Compound & Symmetry & Method & Mean electron effective mass [electron masses] \\
\hline
potassium lithium palladium fluoride (K2LiPdF6) & #139 & DFT-r2SCAN & 3.60 \\
rubidium actinium vanadium oxide (Rb3AcV2O8) & #164 & DFT-r2SCAN & 1.90 \\
YCsGeSe3 & #11 & r²SCAN+rVV10 & 0.44 \\
silver rhenium fluoride (AgReF6) & #148 & DFT-r2SCAN & 11.00 \\
potassium lanthanum oxide (K3LaO3) & #74 & DFT-r2SCAN & 0.63 \\
samarium terbium bromide (SmTbBr3) & #12 & r²SCAN+rVV10 & 1.70 \\
lithium thallium gallium oxide (Li2TlGaO4) & #121 & DFT-r2SCAN & 0.31 \\
cobalt oxide (Co2O3) & #61 & r²SCAN+U & 2.60 \\
Ba6RhN2Br3 & C2/m & r²SCAN+rVV10 & 1.80 \\
cesium thallium ruthenium bromide (CsTlRuBr6) & #149 & r²SCAN+rVV10 & 6.90 \\
potassium platinum chloride (K2PtCl4) & #123 & r²SCAN+rVV10 & 0.89 \\
lanthanum iron oxide (La3FeO6) & #36 & r²SCAN+U & 8.60 \\